Calculated properties

Al2 Ga2 N1 P3 (P1), neutral phosphorus-site vacancy (site 2 of 3), 32-atom host supercell, chemical potentials taken from the elemental phases
functional: HSE06
remark: doubtful: it includes the strain energy of another functional's geometry
energy of formation: 3.0 eV

NaTl3Br4 (Cmmm), neutral Na vacancy, 32-atom cell
functional: HSE06
remark: doubtful: the k-mesh, or the interpolation on it, may be too coarse
calculated widest gap in the density of states around E_F: 2.748 eV

ordered Pt2AgSe1.5S1.5 (P3m1)
functional: WC
remark: doubtful: it includes the strain energy of another functional's geometry
ΔE_mix vs. P-3m1 Pt2AgSe3 and P-3m1 Pt2AgS3: 7.308 meV per atom

O6 Ta1 Ti1 V2 (R3), tungsten-for-vanadium substitution (site 1 of 2), on 1 of 8 sublattice sites
functional: r²SCAN+rVV10
spin polarisation of the electronic states near the Fermi level: -21.96 %
total spin moment m_s of the cell: 19 Bohr magnetons
maximum site-projected spin moment: 2.140 Bohr magnetons

ordered Mn2FeGe0.5Si0.5 (P-4m2)
functional: PBEsol
remark: doubtful
unit cell dimension a: 3.944 Å
cell parameter along the c axis: 5.590 Å

Ge2 Ni2 Pd1 Ti1 (P4mm), gallium-for-germanium substitution (next to 4 Ni, 4 Pd and 1 Ti), on 1 of 8 sublattice sites
functional: PBEsol
energy of substitution: 0.1 eV

Au1 Cu4 (C2/m), neutral gold-site vacancy, supercell of 30 atoms
functional: EV93
density of electronic states g(E) within roughly 0.4 eV on either side of the Fermi level: 0.296 states/eV per atom

S2 Te1 Zn3 (Cc), arsenic-for-sulfur substitution (site 1 of 2), on 1 of 12 sublattice sites
functional: r²SCANh
calculated widest gap in the density of states around E_F: 1.934 eV
calculated energy separation between the highest filled and lowest empty states: 0.000 eV

CaBiO2Cl (P21/m), (010) surface, 6.1 Å film
functional: LDA
calculated energy gap: 3.2 eV

As2 Ti6 Zn1 (P31m), neutral arsenic-site vacancy, supercell of 54 atoms
functional: LDA
density of electronic states g(E) within roughly 0.4 eV on either side of the Fermi level: 0.943 states/eV per atom

Cr1 Ge1 O4(110) surface (I4_1md), film thickness 8.8 Å
functional: PBEsol
density of electronic states g(E) within roughly 0.2 eV on either side of the Fermi level: 0.312 states/eV per atom
spin polarisation of the electronic states near the Fermi level: 100 %
maximum site-projected spin moment: 1.984 Bohr magnetons

Al3 Fe4 Ni1 (Cmmm)
functional: LDA
remark: doubtful
arithmetic mean of the Voigt and Reuss shear moduli: 125.7 GPa
Hill-averaged Young's modulus: 317.5 GPa
maximum phonon frequency at Γ (simulation cell): 427.4 cm^-1
isotropic Poisson ratio (VRH): 0.263
longitudinal acoustic velocity (polycrystalline average): 7.472 km/s
transverse wave speed c_T in a polycrystalline solid: 4.239 km/s